1. [Fe(C7H6N2)(H2O)5]³⁺ complex in water, octahedral, sextet, ligand bound by 1 ring N, protonated at ring N; ligand, in any protonation state: benzimidazole: ωB97M-V/SMD//B3LYP-D4 with no outer waters intrinsic atomic orbital charge on Fe 1.99 e, intrinsic atomic orbital charge on the benzimidazole ligand 0.27 e, mean intrinsic atomic orbital charge per water ligand 0.15 e, intrinsic atomic orbital charge on the most positive H 0.457 e, spin population on Fe 4.39
2. GaAl3P4 (P-43m), interstitial Ni, an ordered alloy, in the growth that favours it most, with chemical potentials relative to the elements of -0.47 eV for Ni: r²SCAN with HSE06 band edges (remark: a lower state may be missing; not checked against measurements) formation energy with Fermi level at valence band top (charge +2) 0.72 eV, formation energy with Fermi level at valence band top (charge +1) 0.84 eV, formation energy with Fermi level at valence band top (charge 0) 1.54 eV, formation energy with Fermi level in mid gap 1.54 eV
3. bare beta-Si3N4 (0001), band of the rock of CH3 bonded to Si (the highest in wavenumber of 3 such; one mode per cell) at the reacting site after the step SiMe3(NMe2) → SiMe3* + NMe2*, 1.5 nm² surface cell: rev-vdW-DF2 (remark: such values missed their lab check in r2SCAN+rVV10; the product may have lower forms) harmonic wavenumber 859 cm-1
4. monoclinic zirconium oxide (P21/c, monoclinic), iron hopping between interstitial positions, path: the lowest for long-range travel within one plane, charge 0: HSE06 (remark: not checked against measurements) migration barrier 2.37 eV, migration volume (positive if pressure raises the barrier) 6.8 Å³
5. aqueous-phase Si–N bond cleavage of Si(OSiH3)3–NHSiH3 (silicon oxynitride cluster) by HF2⁻ in the presence of NH4⁺, 3 additional explicit water molecules, 1 M preassociated etchant, associative pathway: r²SCAN-D4/SMD//B3LYP-D4 (remark: this method missed its lab check) Gibbs energy of the reactant complex relative to the separated reactants (25 °C) 29.0 kJ/mol, Gibbs energy of the first transition state relative to the separated reactants (Si-F forms and H transfer, 25 °C) 45.6 kJ/mol, Gibbs energy of the first intermediate relative to the separated reactants (adduct, 25 °C) 27.5 kJ/mol, Gibbs energy of the second transition state relative to the separated reactants (H transfer, 25 °C) 36.8 kJ/mol, Gibbs energy of the second intermediate relative to the separated reactants (adduct, 25 °C) 4.4 kJ/mol, Gibbs energy of the third transition state relative to the separated reactants (Si-N breaks, 25 °C) 23.1 kJ/mol
6. CH3 adsorbed on Si-terminated C54-TiSi2(111) precovered with 5.9 I per nm², 1.36 nm² cell: RPBE//rev-vdW-DF2 (remark: the same calculation in rev-vdW-DF2 missed its lab check on clean surfaces; the layer has a lower arrangement that the search missed) adsorption energy (negative if bound) -1.36 eV, change in adsorption energy from the clean surface (positive if weaker) 0.36 eV
7. F-43m phase of ZnTe with As-for-Te substitution at 6.25% of the Te positions (doping level 1.1×10²¹ cm⁻³), ordered neutral dopants, r2SCAN+rVV10 lattice parameters of the pristine host, spin-orbit coupling neglected: LAK on r²SCAN geometries (remark: not checked against measurements) shift of the valence band edge on doping (aligned at the host's cores) 0.121 eV, spectral weight kept by the valence band edge 96 %, share of the valence band edge on As 6.8 %, shift of the conduction band edge on doping (aligned at the host's cores) 0.021 eV, spectral weight kept by the conduction band edge 99 %, share of the conduction band edge on As 3.3 %
8. SiMe3Cl adsorbed on fluorinated α-Al2O3(0001), with 5.1 terminal F and 5.1 bridging F per nm², coverage 0.73 per nm², intact: r²SCAN+rVV10 deformation energy of the surface 0.75 eV, deformation energy of the adsorbate 0.15 eV, interaction energy of the deformed adsorbate and surface -1.75 eV, nonlocal dispersion term of the adsorption energy -0.36 eV
9. the aqueous cleavage of the Si-O bond of SiF3-OH by H3PO4, 3 further explicit waters, etchant at 1 mol/L, associative path: r²SCAN-D4/SMD//B3LYP-D4 (remark: this method missed its lab check; the change with temperature is unreliable; rough, as its top isn't a saddle) log10 of the Eyring rate per bond in s⁻¹ (80 °C, 1 mol/L of etchant) 5.9, log10 of the Eyring rate per bond in s⁻¹ (160 °C, 1 mol/L of etchant) 5.5
10. α-cristobalite SiO2(101) with 4.9 single silanols per nm², C atom (in C6H20HfN3O3Zr; bonded to 3 H and N; one of 6 alike) of the adsorbed product of the step Zr-O-H* + Hf(NMe2)4 → Zr-O-Hf(NMe2)3* + HNMe2 (earlier: ZrCl4 binds at O-H and loses Cl as HCl, then H2O replaces the grafted group's Cl with OH, releasing HCl (three times)), coverage 0.61 per nm²: PBEsol ΔSCF on r²SCAN+rVV10 geometries (remark: not checked against measurements; the product may have lower forms) core-level C 1s binding-energy shift (relative to C bonded to 3 H and N in gaseous Hf(NMe2)4, a mean over 8 such atoms) -0.19 eV
11. third transition state in the aqueous cleavage of the Si-N bond of Si(NH2)F2-NHSiH3 (a cluster model of silicon nitride) by two HF, 3 further explicit waters, etchant at 1 mol/L, its parts already together, associative path; at this point: 2 H transfers: ωB97M-V/SMD//B3LYP-D4 Si-N Wiberg bond order (bond to the leaving group) 0.61, intrinsic atomic orbital charge on the central Si 1.92 e, intrinsic atomic orbital charge on the leaving N -1.13 e
12. amorphous Al2O3 between Pt(111) electrodes, O atom (bonded to 5 Al at 1.97 to 2.13 Å; 4.7 Å into the amorphous Al2O3 from the electrode's outer plane) in a stack: r²SCAN (remark: one small model of the interface) Bader charge of O (ground state) -1.74 e, gain of electrons on the atom with a core hole (in the bands within about 1 eV of the Fermi level) 0.00